Computed values

Q: What does SevenNet-l3i5 (machine-learned potential) give for C incorporated on the N sublattice (site 2 of 6) in GaAl5N6 (Cm, monoclinic) (1 in 18)?
A: The substitution energy E_sub is 4.37 eV.

Task: estimate the PET-OMat-S (machine-learned potential) result for Ti substituting for Hf in HfNbC2 (Pmmm) (under +0.8% of biaxial strain in the (100) plane ({110} on the underlying cubic axes), 1 in 8).
Answer: substitution energy E_sub 0.37 eV

Task: estimate the SCAN result for Bi incorporated on the Pb sublattice in SnPbS2 (P4/mmm, tetragonal) (1 in 8) (remark: doubtful).
Answer: substitution energy E_sub 1.30 eV

Q: What does GGA-PBE give for Ti incorporated on the Y sublattice in YScF6 (Fm-3m, cubic) (1 in 4) (remark: doubtful: it includes the strain energy of another functional's geometry)?
A: The substitution energy E_sub is 3.89 eV.

Task: estimate the DFT-LDA result for Se substituting for I in a sheet of ZnI2 (1 in 24) (remark: doubtful: it includes the strain energy of another functional's geometry).
Answer: substitution energy E_sub 1.67 eV

Task: estimate the GGA-PBEsol result for Nb incorporated on the Zr sublattice in C15 ZrV2 (1 in 8).
Answer: substitution energy E_sub -0.21 eV

Task: estimate the GGA-PBE result for Al incorporated on the Si sublattice (site 1 of 8) in GeSi4 (Cm, monoclinic) (1 in 24).
Answer: substitution energy E_sub 0.68 eV

Q: What does AM05 give for Cd incorporated on the Mg sublattice in Mg4SnSiO8 (F-43m, cubic) (1 in 8) (remark: doubtful: it includes the strain energy of another functional's geometry)?
A: The substitution energy E_sub is 3.77 eV.